First-principles data

When an O atom (in C2H5OSb; bonded to C and Sb) of the adsorbed product of the step O-Sb(OEt)2* + H → O-Sb(OEt)* + EtOH (earlier: Sb(OEt)3 binds at O-H and loses OEt as EtOH) on (101)-oriented α-cristobalite SiO$_2$ with a single-silanol surface concentration of 4.9 × 10¹⁴ cm⁻² (adsorbed at a surface density of 0.61 × 10¹⁴ per cm²) is calculated with r2SCAN ΔSCF on r2SCAN+rVV10 geometries (remark: its lab check passed, but had no case like this; the product may have lower forms), the initial-state term of ΔE$_B$(O 1s) relative to the substrate line is -0.56 eV.